Within HSE06, the vacancy–sulfur complex (V_O–S_O) in baddeleyite-type hafnia (charge -1, spin 1/2, on the O site with 3 Hf at a mean 2.08 Å and the O site with 3 Hf at a mean 2.08 Å, about C1 symmetry, nucleus: O with 4 Hf at 2.14 to 2.26 Å, 2.14 Å from the atom with the most spin) (remark: this charge is never the stable one) is found to have a smallest-magnitude principal value of the ¹⁷O hyperfine tensor of 2.94 MHz, an intermediate-magnitude principal value of the ¹⁷O hyperfine tensor of 4.76 MHz, a principal component of A(¹⁷O) with the largest absolute value of -14.8 MHz and a core-polarization contribution to the ¹⁷O isotropic hyperfine coupling constant of 3.37 MHz.